First-principles data

| formula | space group | case | theory | hole mass (harmonic mean over directions) [m_e] | energy relative to the unstrained cell [meV/atom] | uniaxial stress, positive in tension [GPa] |
|---|---|---|---|---|---|---|
| Pb3P2Se6 | P-3 | -2% uniaxial strain along [1-100] | DFT (r2SCAN) | 0.329 | 0.904 | -0.481 |
| Cu4Zn2SiGeS8 | C2 | +1% uniaxial strain along [010] | DFT-PBEsol | 0.541 | 0.336 | 0.625 |